{"formula": "hexagonal SrAg3Ga2", "sg": "No. 191", "xc": "r2SCAN meta-GGA", "modulus of rigidity (G) [GPa]": 21.4, "tensile modulus [GPa]": 57.9, "ν": 0.36, "mass per unit volume [g/cm³]": 7.31, "bulk modulus [GPa]": 66.8, "universal anisotropy index (5G_V/G_R + K_V/K_R − 6)": 0.70}
{"formula": "orthorhombic Nb3V5", "sg": "No. 65", "xc": "r2SCAN meta-GGA", "volume per atom [Å^3/atom]": 15}
{"formula": "KBS3", "sg": "P21/c", "xc": "r2SCAN meta-GGA", "hole effective mass at 6 degrees from the crystallographic a direction [mₑ]": 1.4, "m_h* (∥ b) [mₑ]": 1.6, "valence-band hole effective mass at an angle of 6° to the reciprocal axis c* [mₑ]": 3.3}
{"formula": "monoclinic Tl2MnSiS4", "sg": "No. 15", "xc": "r2SCAN+rVV10", "heat of formation [eV/atom]": -0.8}